Simulation summary

* h-BN (P63/mmc), C on N's site next to O on N's site, at the measured lattice, charge +1, spin 1/2, about Cs symmetry, nucleus: O with 3 B at 1.47 to 1.50 Å, part of the defect, 2.54 Å from the atom with the most spin: PBEsol on HSE06 geometries isotropic part of the ¹⁷O hyperfine tensor 1.00 MHz, uniaxial hyperfine constant b of the oxygen-17 nucleus (A∥ = a + 2b) -1.12 MHz, nuclear quadrupole coupling constant of ¹⁷O 4.70 MHz, spin-up minus spin-down electron count in the atom's Voronoi cell 0.007 electrons